bare Mo(110), ordered monolayer of the amine C12H27N (R-NH2 → RNH2*, R = dodecyl), 4.77 molecules per nm², 1 per cell by rev-vdW-DF2 (remark: this kind of calculation missed its lab check; such changes were mostly too negative) -> ΔΦ -2.70 eV
bare W(110) substrate, ordered monolayer of the thiol C7H8S (R-SH → RS* + ½ H2, R = benzyl), grafting density 3.54 molecules/nm², 1 per simulation cell by BEEF-vdW on rev-vdW-DF2 geometries (remark: this kind of calculation missed its lab check; such changes were mostly too negative) -> ΔΦ -1.55 eV
bare Cu(111) substrate, ordered monolayer of the carboxylic acid C3H6O2 (R-COOH → RCOO* + ½ H2, R = ethyl), grafting density 5.21 molecules/nm², 2 per simulation cell by r²SCAN+rVV10 on rev-vdW-DF2 geometries (remark: this kind of calculation missed its lab check; such changes were mostly too negative) -> ΔΦ -1.09 eV
bare monoclinic HfO2(001), ordered monolayer of the phosphonic acid C12H11O3P (R-PO(OH)2 → RPO3H* + H*, R = biphenyl-4-yl, H* on a surface anion), 2.53 molecules per nm², 2 per cell by optB88-vdW on rev-vdW-DF2 geometries (remark: this kind of calculation missed its lab check; such changes were mostly too negative; protons moved, so the layer isn't quite the equation's product; includes a rearrangement of the surface) -> surface-dipole contribution to the work function change on coating (vacuum-level step, no band bending) -0.97 eV
adsorbate-free α-Al2O3(0001), ordered monolayer of the thiol C6HF5S (R-SH → RS* + H*, R = pentafluorophenyl, H* on a surface anion), grafting density 2.56 molecules/nm², 1 per simulation cell by optB88-vdW on rev-vdW-DF2 geometries (remark: this kind of calculation missed its lab check; such changes were mostly too negative) -> surface-dipole contribution to the work function change on coating (vacuum-level step, no band bending) 0.61 eV
α-cristobalite SiO2(101) with 4.9 Q³ silanols per nm², ordered monolayer of the silanetriol C7H10O3Si (O-H* + R-Si(OH)3 → O-Si(OH)2R* + H2O, R = benzyl), grafting density 4.9 molecules/nm², 2 per simulation cell by BEEF-vdW on rev-vdW-DF2 geometries (remark: this kind of calculation missed its lab check; such changes were mostly too negative; the silanes aren't cross-linked) -> surface-dipole contribution to the work function change on coating (vacuum-level step, no band bending) -0.02 eV
bare TiN(100), ordered monolayer of the sulfonic acid C12H26O3S (R-SO3H → RSO3* + ½ H2, R = dodecyl), 3.2 molecules per nm², 2 per cell by BEEF-vdW on rev-vdW-DF2 geometries (remark: this kind of calculation missed its lab check; such changes were mostly too negative) -> ΔΦ 1.06 eV
bare monoclinic WO3(001) substrate, ordered monolayer of the thiol C12H23F3S (R-SH → RS* + H*, R = 12,12,12-trifluorododecyl, H* on a surface anion), grafting density 1.84 molecules/nm², 1 per simulation cell by optB88-vdW on rev-vdW-DF2 geometries (remark: this kind of calculation missed its lab check; such changes were mostly too negative; protons moved, so the layer isn't quite the equation's product) -> surface-dipole contribution to the work function change on coating (vacuum-level step, no band bending) -1.07 eV
bare Ru(0001) substrate, ordered monolayer of the carboxylic acid C11H5F17O2 (R-COOH → RCOO* + ½ H2, R = 1H,1H,2H,2H-perfluorodecyl), grafting density 2.65 molecules/nm², 1 per simulation cell by optB88-vdW on rev-vdW-DF2 geometries (remark: this kind of calculation missed its lab check; such changes were mostly too negative; noisy by about 0.05 eV) -> ΔΦ -0.54 eV
bare Co(0001) substrate, ordered monolayer of the amine C18H39N (R-NH2 → RNH2*, R = octadecyl), grafting density 3.81 molecules/nm², 1 per simulation cell by rev-vdW-DF2 (remark: this kind of calculation missed its lab check; such changes were mostly too negative) -> ΔΦ -2.58 eV
pristine anatase TiO2(101), ordered monolayer of the phosphonic acid C18H39O3P (R-PO(OH)2 → RPO3H* + H*, R = octadecyl, H* on a surface anion), grafting density 2.58 molecules/nm², 1 per simulation cell by optB88-vdW on rev-vdW-DF2 geometries (remark: this kind of calculation missed its lab check; such changes were mostly too negative) -> surface-dipole contribution to the work function change on coating (vacuum-level step, no band bending) -1.34 eV
bare (111) surface of Cu2O, ordered monolayer of the amine C10H6F17N (R-NH2 → RNH2*, R = 1H,1H,2H,2H-perfluorodecyl), grafting density 1.61 molecules/nm², 1 per simulation cell by rev-vdW-DF2 (remark: this kind of calculation missed its lab check; such changes were mostly too negative; a non-stoichiometric surface may be more stable; includes a rearrangement of the surface; the reference surface relaxed to a lower form) -> surface-dipole contribution to the work function change on coating (vacuum-level step, no band bending) -0.96 eV